Calculations on the (010) surface of MgZn4O5 [Pna21] (slab: large) with the study of adsorption in HSE06+D4 (starting from r²SCAN's structures) yield a ΔE_ads(OH) at the HSE06-D4 level of 1.94 eV.
Calculations on a (10-14)-oriented neodymium aluminate perovskite surface [R-3c] (slab: large) with the study of adsorption in HSE06+D4 (starting from r²SCAN's structures) yield a ΔE_ads(OH) at the HSE06-D4 level of 1.13 eV.
Calculations on the (110) surface of MgZnSnIrSbO8 [P212121] with the study of adsorption in HSE06+D4 (starting from r²SCAN's structures) yield a ΔE_ads(OH) at the HSE06-D4 level of -0.61 eV.
Calculations on a (1 0 -1)-oriented monoclinic GaAlO3 surface [P21/c] (slab: large) with the study of adsorption in HSE06+D4 (starting from r²SCAN's structures) yield a ΔE_ads(OH) at the HSE06-D4 level of 1.33 eV.
Calculations on the (001) surface of Bi2Al4O9 [Pbam] (slab: large) with the study of adsorption in HSE06+D4 (starting from r²SCAN's structures) yield a ΔE_ads(OH) at the HSE06-D4 level of 1.94 eV.
Calculations on a (1 0 0)-oriented monoclinic Mg2RhTiTaO8 surface [C2] (slab: large) with the study of adsorption in HSE06+D4 (starting from r²SCAN's structures) (remark: at this coverage) yield a ΔE_ads(OH) at the HSE06-D4 level of 1.60 eV.
Calculations on a (0 0 1)-oriented tetragonal TaVO5 surface [P4/n] with the study of adsorption in HSE06+D4 (starting from r²SCAN's structures) yield a ΔE_ads(OH) at the HSE06-D4 level of 2.42 eV.
Calculations on the (120) surface of Y2TeO6 [P212121] (slab: large) with the study of adsorption in HSE06+D4 (starting from r²SCAN's structures) yield a ΔE_ads(OH) at the HSE06-D4 level of 0.38 eV.
Calculations on the (0001) surface of NiSnO3 [R-3] (slab: large) with the study of adsorption in HSE06+D4 (starting from r²SCAN's structures) yield a ΔE_ads(OH) at the HSE06-D4 level of 1.39 eV.
With the study of adsorption in HSE06+D4 (starting from r²SCAN's structures), we obtain for a (01-12)-oriented rhombohedral Fe2Cr3O12 surface [R-3] (slab: large) a ΔE_ads(OH) at the HSE06-D4 level of 2.11 eV.